Calculated properties

- LaCoGe [#129]: r²SCAN largest atomic moment 1.48 μB, magnetisation 0.00 T, size of the spin polarisation at Fermi level 0.0 %
- MgMnCu2As2 [#99]: r²SCAN largest atomic moment 4.15 μB, magnetisation 0.00 T, size of the spin polarisation at Fermi level 0.0 %, lead of parallel spins over the best other order -63 meV per magnetic atom
- NaZrAsCl [#123]: r2SCAN+rVV10 largest atomic moment 0.29 μB, magnetisation 0.00 T, size of the spin polarisation at Fermi level 0.0 %, lead of parallel spins over the best other order -14 meV per magnetic atom
- 1T-VS2: PBE largest atomic moment 0.44 μB, magnetisation 0.00 T, size of the spin polarisation at Fermi level 0.0 %, lead of parallel spins over the best other order -1 meV per magnetic atom
- Ni6InSb [P4/mmm]: r²SCAN (remark: the magnetic order is undecided) largest atomic moment 0.31 μB, magnetisation 0.06 T, size of the spin polarisation at Fermi level 51 %, lead of parallel spins over the best other order 0.0 meV per magnetic atom
- cubic Laves phase GdNi2: r²SCAN largest atomic moment 7.13 μB, magnetisation 1.80 T, size of the spin polarisation at Fermi level 19 %, lead of parallel spins over the best other order 8 meV per magnetic atom; vs observed: saturation magnetisation 1.696 T (MgCu2 type, 0 K)
- KCoO2 [#129]: r2SCAN+U largest atomic moment 2.68 μB, magnetisation 0.00 T
- Ba2CuNiN2 [#2]: r²SCAN largest atomic moment 0.41 μB, magnetisation 0.03 T, size of the spin polarisation at Fermi level 69 %